Calculated properties

At the PBEsol level, GaSc5N6 [P2/m] shows an energy of formation of -1.8 eV per atom. At the PBE level, BiTaTe4 [P-6m2] (remark: doubtful: it includes the strain energy of another functional's geometry) shows an energy of formation of -0.1 eV per atom.